Calculated properties

Calculations on the $\mathrm{Cd_{Zn}}$ defect (site 1 of 5) in ordered Mg$_{0.375}$Zn$_{0.625}$Se$_{0.5}$Te$_{0.5}$ [Pm] (sublattice concentration 1/10) with r2SCAN meta-GGA yield a ΔE$_{sub}$ of 0.1 eV.

With MACE-MPA-0 (machine-learned potential), we obtain for Ti$_2$GaGe$_3$ (titanium gallium germanide) [Pm] an atomic volume of 16 Å^3/atom.

With r2SCAN meta-GGA, we obtain for the (11-20) surface of BaCoF6 [R-3m] (10.9 Å film) an electron affinity (EA) of 8.1 eV.

Calculations on the (010) facet of Fe$_3$B$_4$ (iron boride) [Immm] (4.4 Å thick film) with DFT (PBEsol) yield a net magnetic moment μ of 0.6 μB per atom.

With r2SCAN meta-GGA, we obtain for the (100) facet of Ba-Bi compound BaBi$_5$ [Immm] (7.6 Å thick film) (remark: doubtful: the cell's symmetry or starting geometry may have kept it from a lower structure) an electron work function of 3.9 eV.

With rVV10, we obtain for HfTi$_2$VSe$_8$ (hafnium titanium vanadium selenide) [P2/m] a N(E) within ~0.4 eV of E$_F$ of 0.447 states/eV per atom, a spin polarisation of the electronic states near the Fermi level of 50.44 %, a Voigt–Reuss–Hill shear modulus of 22.45 GPa, a Young's modulus (Voigt–Reuss–Hill average) of 56.59 GPa, a largest atomic spin magnetic moment of 1.279 Bohr magnetons and a Poisson's ratio ν$_H$ in the Hill approximation of 0.260.

Calculations on PtCoRh4Al6 [Amm2] with DFT (PBEsol) yield a crystallographic density D$_x$ of 8.773 g cm⁻³, an average nearest-neighbor distance of 2.532 angstrom, an a-axis length of 6.223 angstrom, a b lattice parameter of 4.096 angstrom, a lattice constant c of 12.29 angstrom and an average distance from Co to its 8 nearest neighbors of 2.520 angstrom.

Calculations on a two-dimensional crystal of TaPtS$_2$Se$_2$ with DFT (PBEsol) (remark: doubtful) yield an electron work function of 4.8 eV.